{"formula": "the aqueous cleavage of the Si-O bond of Si(OH)3-OSi(OH)2F (a cluster model of SiO2) by HF", "case": "3 further explicit waters, etchant at 1 mol/L, associative path", "xc": "ωB97M-V/SMD//B3LYP-D4", "remark": "this method missed its lab check", "Gibbs energy ΔG of the post-reactive complex relative to the reactants at infinite separation (25 °C) [kJ/mol]": 5.7}
{"formula": "otherwise clean silicon(001) with the 2×1 reconstruction", "case": "reaction I* + H* → HI(g) (recombinative desorption) at neighbouring atoms of two dimers in one row (Si-I and Ge-H), 2.36 nm² cell", "xc": "HSE06-D3(BJ)//r2SCAN+rVV10", "remark": "a state with two lone dangling bonds may have a lower, spin-polarized form; its k-points omit Γ, so the gap may be too wide", "theoretical thin-slab band gap including surface states after the reaction and removal of any gaseous product [eV]": 0.95, "E_HOMO − E_vac of the slab after the reaction step with any gaseous product removed [eV]": -5.48, "E_LUMO − E_vac of the slab after reaction, with any gaseous byproduct removed [eV]": -4.53}
{"formula": "6-atom Fe cluster on α-cristobalite SiO₂(101) with 4.9 F per 100 Å²", "case": "lowest form found, unreacted with the surface", "xc": "PBEsol", "remark": "the same calculation in r2SCAN+rVV10 missed its lab check", "cluster binding energy per atom vs. separated adatoms on the surface (positive = bound) [eV]": 3.08, "formation energy per atom with respect to bulk metal [eV]": 2.48, "E_b/n relative to isolated gas-phase atoms (positive = bound) [eV]": 3.18}
{"formula": "SiH₃Cl/PtSi(011) (b < a < c setting, Si-terminated) with 6.3 Cl/nm² preadsorbed", "case": "1.58 nm² cell", "xc": "rev-vdW-DF2", "Si–H bond distance in the adsorbate [Å]": 1.49, "Si–Cl bond distance in the adsorbate [Å]": 2.08}
{"formula": "gallium dangling bond back-bonded to three arsenic atoms near the interface of HfO₂ with the (110) surface of GaAs", "case": "1.0 Å into the GaAs from interface 1, the upper (110) face of GaAs against HfO2, total charge +1, reaction: Ga-H + H on an anion → bare Ga + H2", "xc": "HSE06 + transition-state theory with a kT/h prefactor", "remark": "one path at one site in one model; not checked against measurements", "log10 k_−1 (k_−1 in s⁻¹, reverse step, ZPE-corrected) at 125 °C": 9.1, "log10 k_−1 (k_−1 in s⁻¹, reverse step, ZPE-corrected) at 400 °C": 10.9}
{"formula": "VN", "sg": "P-6m2", "case": "dissolved Ta, rich limits set by the pure elements or spontaneous vacancies, ignoring other compounds", "xc": "RPBE on r2SCAN geometries", "remark": "the same calculation in r2SCAN missed its lab check", "equilibrium activation energy for diffusion by the V vacancy mechanism, relative to its most stable site (V-rich limit) [eV]": 6.50, "equilibrium activation energy Q for diffusion via V vacancies in the N-rich limit, measured from its lowest-energy site [eV]": 4.55}
{"formula": "a Ga vacancy near the interface of Al2SiO5 on GaN(0001)", "case": "1.5 Å into the GaN from interface 2, the N face, (000-1), of GaN against Al2SiO5, at a site bonded to 4 N", "xc": "HSE06", "remark": "one site in one model; the defect moves or rebonds away from this site; this method missed its lab check", "effective correlation energy U_eff at charge state +1 [eV]": 0.44, "effective correlation energy U_eff at charge state 0 [eV]": -0.84}
{"formula": "monoclinic zirconium(IV) oxide", "sg": "P2₁/c", "case": "lead at the zirconium position (PbZr), net spin 0 μB at charge 0 and 1 μB at charge -1", "xc": "r2SCAN", "remark": "one charge is never the lowest (negative U); such barriers missed their lab check, and real ones can be far lower", "classical electron capture barrier at charge 0 from the configuration coordinate diagram [eV]": 0.13, "Marcus activation energy for electron capture by the defect in charge state 0 [eV]": 0.11}